In the lab, SbF3 (Ama2) shows a density of 4.38 g/cm³ (288 to 298 K) and a cohesive energy of 352 kcal/mol (298 K). When SbF3 (P4/nmm, No. 129) (spin-restricted) is calculated with r2SCAN+rVV10, the crystallographic density D_x is 4.72 g/cm^3 and the cohesive energy per atom is 3.78 eV atom⁻¹.